Simulation summary

Task: estimate the DFT (r2SCAN) result for PaMg₂Rh₃ (space group Cmmm).
Answer: formation energy -0.8 eV atom⁻¹

Q: What does r2SCAN+rVV10 give for TaBSe (space group R-3m)?
A: The formation energy is -0.9 eV atom⁻¹.